DFT results

1. gas-phase dissociative electron attachment e⁻ + MoO(OEt) → Mo(OEt) + O⁻: PBE0-D3(BJ)//ωB97X-D3(BJ) (remark: not checked against measurements) thermochemical onset at 0 K 5.14 eV
2. gas-phase reaction e + GeF2(OH) → OH⁺ + GeF2 + 2e: B2GP-PLYP-D3(BJ)//ωB97X-D3(BJ) (remark: not checked against measurements) thermochemical onset at 0 K 14.86 eV
3. gas-phase dissociative ionization e⁻ + InMe2(OPh) → InMe(OPh) + CH3⁺ + 2 e⁻: ωB97M-V//ωB97X-D3(BJ) (remark: not checked against measurements) thermochemical onset at 0 K 12.46 eV
4. electron-induced fragmentation of gas-phase CN into C⁺, a neutral nitrogen atom and 2 outgoing electrons, parent molecule: cyano radical: PBE0-D3(BJ)//ωB97X-D3(BJ) (remark: not checked against measurements) thermochemical onset at 0 K 19.11 eV
5. electron-impact ion-pair formation from gas-phase HfCl4(AsH3) giving HfCl3(AsH3)⁺ and Cl⁻: B2GP-PLYP-D3(BJ)//ωB97X-D3(BJ) (remark: not checked against measurements) thermochemical onset at 0 K 7.72 eV
6. gas-phase dissociative ionization e⁻ + AlMe2(NHtBu) → AlMe(NHtBu)⁺ + CH3 + 2 e⁻: PBE0-D3(BJ)//ωB97X-D3(BJ) (remark: not checked against measurements) thermochemical onset at 0 K 9.25 eV
7. gas-phase EI fragmentation pathway SeCl(SH) + e⁻ → Se(SH) + Cl⁺ + 2e⁻: CCSD(T)//ωB97X-D3(BJ) (remark: not checked against measurements) thermochemical onset at 0 K 15.25 eV
8. gas-phase dissociative electron attachment e⁻ + Si(OMe)3(OEt) → Si(OMe)3 + OEt⁻: ωB97M-V//ωB97X-D3(BJ) (remark: not checked against measurements) thermochemical onset at 0 K 3.80 eV
9. gas-phase dissociative electron attachment e⁻ + Ru(PhEt)(C4H6) → Ru(C4H6)⁻ + PhEt, PhEt: ethylbenzene, ligand: butadiene: r2SCAN-D4//ωB97X-D3(BJ) (remark: not checked against measurements) thermochemical onset at 0 K 2.71 eV
10. polar dissociation of an isolated TaF(NH2) molecule to TaF⁺ and NH2⁻ by electron impact: CCSD(T)//ωB97X-D3(BJ) (remark: not checked against measurements; a ground state's spin is unsure) thermochemical onset at 0 K 11.41 eV
11. gas-phase EI fragmentation pathway SiF3(OSiH3) + e⁻ → SiF2(OSiH3) + F⁺ + 2e⁻: PBE0-D3(BJ)//ωB97X-D3(BJ) (remark: not checked against measurements) thermochemical onset at 0 K 24.20 eV
12. the gas-phase dissociative electron attachment e⁻ + WF5(OH) → WF5 + OH⁻: ωB97M-V//ωB97X-D3(BJ) (remark: not checked against measurements) thermochemical onset at 0 K 2.29 eV
13. dissociative electron attachment to gas-phase GeHBr yielding Br⁻ and GeH: r2SCAN-D4//ωB97X-D3(BJ) (remark: not checked against measurements) thermochemical onset at 0 K 0.21 eV
14. the gas-phase dissociative ionization e⁻ + C2F5Cl → CF3CFCl + F⁺ + 2 e⁻, parent molecule: chloropentafluoroethane: r2SCAN-D4//ωB97X-D3(BJ) thermochemical onset at 0 K 22.33 eV
15. gas-phase dissociative ionization e⁻ + PhSH → C6H5S (SMILES [S]c1ccccc1) + H⁺ + 2 e⁻, parent molecule: benzenethiol: PBE0-D3(BJ)//ωB97X-D3(BJ) (remark: not checked against measurements) thermochemical onset at 0 K 16.90 eV
16. gas-phase DEA channel CF3OCHF2 + e⁻ → CF3O + CHF2⁻, parent molecule: difluoromethyl trifluoromethyl ether: CCSD(T)//ωB97X-D3(BJ) (remark: not checked against measurements) thermochemical onset at 0 K 3.84 eV
17. the gas-phase dissociative electron attachment e⁻ + CF3CH2OH → CF3 + CH2OH⁻, parent molecule: 2,2,2-trifluoroethanol: B2GP-PLYP-D3(BJ)//ωB97X-D3(BJ) (remark: not checked against measurements) thermochemical onset at 0 K 4.28 eV
18. Nb⁻ + Br channel of DEA to gaseous NbBr: PBE0-D3(BJ)//ωB97X-D3(BJ) (remark: not checked against measurements; includes a large, rough spin-orbit shift; an atom's spin-orbit lowering may be too small) thermochemical onset at 0 K 3.37 eV
19. gas-phase reaction e + FeBr(CO)4 → CO⁺ + FeBr(CO)3 + 2e: PBE0-D3(BJ)//ωB97X-D3(BJ) (remark: not checked against measurements; a ground state's spin is unsure) thermochemical onset at 0 K 15.07 eV
20. dissociative electron attachment to gas-phase Co(O)H yielding H⁻ and CoO: CCSD(T)//ωB97X-D3(BJ) (remark: not checked against measurements; some of this molecule's thresholds have a large triples correction) thermochemical onset at 0 K 1.77 eV
21. gas-phase dissociative electron attachment e⁻ + ZrCp(NH2)2 → Zr(NH2)2⁻ + Cp: PBE0-D3(BJ)//ωB97X-D3(BJ) (remark: not checked against measurements) thermochemical onset at 0 K 4.08 eV
22. the gas-phase ion-pair formation e⁻ + HfOCl → HfO⁺ + Cl⁻ + e⁻: CCSD(T)//ωB97X-D3(BJ) (remark: not checked against measurements) thermochemical onset at 0 K 8.46 eV
23. dissociative electron attachment to gas-phase MoF5(NCO) yielding F⁻ and MoF4(NCO): r2SCAN-D4//ωB97X-D3(BJ) (remark: not checked against measurements) thermochemical onset at 0 K 0.78 eV
24. SnCl2⁺ + NH2 + 2e⁻ channel in electron ionization of gas-phase SnCl2(NH2): r2SCAN-D4//ωB97X-D3(BJ) (remark: not checked against measurements) thermochemical onset at 0 K 11.13 eV
25. gas-phase negative-ion formation process OsI + e⁻ → I⁻ + Os: PBE0-D3(BJ)//ωB97X-D3(BJ) (remark: not checked against measurements; includes a large, rough spin-orbit shift) thermochemical onset at 0 K -0.39 eV
26. gas-phase dissociative electron attachment e⁻ + CH2NHMe → NHMe + CH2⁻, parent molecule: methylaminomethyl radical: CCSD(T)//ωB97X-D3(BJ) (remark: not checked against measurements) thermochemical onset at 0 K 3.55 eV
27. gas-phase ion-pair formation e⁻ + SiH(OMe)2 → Si(OMe)2⁺ + H⁻ + e⁻: ωB97M-V//ωB97X-D3(BJ) (remark: not checked against measurements) thermochemical onset at 0 K 9.39 eV
28. gas-phase dissociative ionization e⁻ + phenol → C6H5O (SMILES Oc1[c]cccc1) + H⁺ + 2 e⁻: B2GP-PLYP-D3(BJ)//ωB97X-D3(BJ) (remark: this method's mean absolute error is over its lab check's limit) thermochemical onset at 0 K 18.35 eV
29. the gas-phase dissociative ionization e⁻ + SnMe2F → SnMe2 + F⁺ + 2 e⁻: ωB97M-V//ωB97X-D3(BJ) (remark: not checked against measurements) thermochemical onset at 0 K 21.46 eV
30. gas-phase reaction e + TeCl(NCO) → NCO⁺ + TeCl + 2e: r2SCAN-D4//ωB97X-D3(BJ) (remark: not checked against measurements) thermochemical onset at 0 K 14.12 eV
31. the gas-phase dissociative electron attachment e⁻ + HfI(NMe2) → HfI⁻ + NMe2: CCSD(T)//ωB97X-D3(BJ) (remark: not checked against measurements) thermochemical onset at 0 K 3.43 eV
32. gas-phase dissociative electron attachment e⁻ + SnCl2(NHMe2) → SnCl(NHMe2) + Cl⁻: ωB97M-V//ωB97X-D3(BJ) (remark: not checked against measurements) thermochemical onset at 0 K 0.61 eV